First-principles data

Sr2Pt2Al in Fdd2 / DFT-r2SCAN / shear modulus G: 32.4 GPa / Young modulus: 83.9 GPa / Poisson ratio (ν): 0.30 / density ρ: 8.17 g/cm³ / modulus of hydrostatic compression: 67.8 GPa / universal anisotropy index (5G_V/GR + KV/KR − 6): 0.16
Tl3TaSeS3 in R3m / r2SCAN+rVV10 / shear modulus G: 8.8 GPa / Young modulus: 23.8 GPa / Poisson ratio (ν): 0.35 / density ρ: 7.02 g/cm³ / modulus of hydrostatic compression: 27.0 GPa / universal anisotropy index (5G_V/GR + KV/KR − 6): 2.9